Calculated properties

crystal; symmetry; system; theory; remark; result
monoclinic IrCoNi2Si4; Pm; (001) in-plane biaxial strain of +2.4%; DFT-PBEsol; -; "N(E) within ~0.2 eV of E_F 0.353 states/eV per atom; strain energy per atom 13.24 meV per atom; mean in-plane stress σ_∥ (positive = tensile) 7.080 GPa"
half-Heusler MgAuSn; -; +2.4% axial strain in the [110] direction; PW91; -; "N(E) within ~0.2 eV of E_F 0.346 states/eV per atom; average Fermi velocity 9.707 10⁵ m/s"
tetragonal Sr2TiRuO6; P4/mmm; under 10 GPa pressure; DFT-PBE; doubtful; "N(E) within ~0.2 eV of E_F 0.328 states/eV per atom; spin polarization near the Fermi level 20.64 %"
tetragonal ZrNbN2; P4/mmm; (001) in-plane biaxial strain of -0.5%; r2SCAN+rVV10; -; N(E) within ~0.2 eV of E_F 0.418 states/eV per atom